DFT results

Within r2SCAN meta-GGA, Ti$_8$NH$_2$ in P$\bar{3}$m1, #164 is found to have a density of 4.47 g/cm^3, an energy above the lowest-energy combination of other phases of 48 meV atom⁻¹, an E$_{coh}$ per atom of 4.77 eV/atom and a density of states at the Fermi level of 0.90 per eV per atom.
Within r2SCAN+rVV10, SrGaSiH in P3m1, #156 is found to have a formation energy of -0.53 eV/atom.
Cu$_{16}$GaAl$_{15}$Se$_{24}$S$_8$ in P1, #1 was studied in B3LYP, where its formation energy equals -0.94 eV/atom.
The (111) surface of Ta4GaB in P4/mcc was studied in r2SCAN meta-GGA, where its work function Φ equals 3.81 eV.
Within HSE06 hybrid DFT, Pd(BF$_4$)F in P4/n, #85 is found to have a calculated band gap of 3.33 eV.
Within HSE06 hybrid DFT, Ag$_2$CuAsS$_4$ in I$\bar{4}$2m, #121 is found to have an average volume per atom of 21.4 Å3/atom.
Within r2SCAN+rVV10, Ga$_2$TeSe$_2$ in Cc, #9 is found to have a shear modulus of 22 GPa and a Young's modulus E of 55 GPa.
Within rev-vdW-DF2, Cs$_2$SiAs$_2$ in Ibam, #72 is found to have a total magnetic moment per atom of 0.00 μ_B/atom.
IrBe4Al in F-43m was studied in r2SCAN+rVV10, where its shear modulus equals 185 GPa and its Young's modulus E equals 422 GPa.
W23OsRh48 in Pm was studied in r2SCAN meta-GGA, where its calculated band gap equals 0.00 eV.
Within r2SCAN meta-GGA, HoPtGe in Pnma, #62 is found to have a formation energy of -1.24 eV/atom.
Co4In13 in C2/m was studied in r2SCAN meta-GGA, where its bulk modulus B$_0$ equals 57 GPa.